Calculated properties

Formula & Space group & Method & Result \\
\hline
Sr$_{2}$EuMoO$_{6}$ & P2$_{1}$/c, no. 14 & r2SCAN & O 2p PDOS per atom integrated over occupied states 5.0; band center ε_2p − E$_{F}$ of occupied O states -4.38 eV \\
NiPt$_{4}$Au & P4/mmm, no. 123 & r2SCAN & Ni 3d PDOS per atom integrated over occupied states 8.7; band center ε_3d − E$_{F}$ of occupied Ni states -2.27 eV; Pt 5d PDOS per atom integrated over occupied states 9.0; band center ε_5d − E$_{F}$ of occupied Pt states -3.18 eV; Au 5d PDOS per atom integrated over occupied states 9.7; band center ε_5d − E$_{F}$ of occupied Au states -4.27 eV \\